When a (010)-oriented O4 Si1 Sn1 surface (space group Cmmm, orthorhombic) (9.7 Å thin film) is calculated with DFT-LDA, the surface energy per unit area is 1.6 J/m2.